Simulation summary

Compound & System & Functional & Remark & net growth per cycle of scandium at a deposition temperature of 200 °C [atoms/nm²] \\
\hline
thermal ALD of Al3Sc on Al/Sc-terminated Al3Sc(111) from ScBr3, then AlH(CH3)2 & doses: 10 Pa for 2 s then 100 Pa for 10 s, with 5 s purges & a mean-field microkinetic model on r2SCAN+rVV10//rev-vdW-DF2 (worse than guessing on published processes) & this model missed its lab check; saturation is unsure, as dense layers rebuild the surface; the cycles deposit an excess of the co-reactant's metal, with solid C favoured; the co-reactant alone keeps depositing its own metal & 0.013 \\